First-principles data

At the r2SCAN+rVV10 level, perovskite SrTiO3 with 4 Sr replaced by Ca in a supercell of 8 formula units (one quasi-random cell, (001) film at 0% biaxial strain, space group Pm) (remark: not checked against measurements; for one orientation of the dopants) shows a ½(σ_11 + σ_22) in the film plane (positive when tensile) of -0.6 GPa.
At the GGA-PBEsol level, perovskite SrTiO3 with 4 Sr replaced by Ca in a supercell of 8 formula units (one quasi-random cell, (001) film clamped to the lattice of LaNiO3, space group Pm) (remark: not checked against measurements; for one orientation of the dopants) shows a ½(σ_11 + σ_22) in the film plane (positive when tensile) of -4.6 GPa and a biaxial epitaxial strain η (negative = compressive, positive = tensile) of -1.75 %.